{"formula": "CuAu-ordered GaAlAs2", "sg": "P-4m2", "case": "I on As's site, an ordered alloy", "xc": "r²SCAN", "Bader charge of the I atom (defect charge +2) [e]": -0.65, "Bader charge of the I atom (defect charge 0) [e]": -0.72}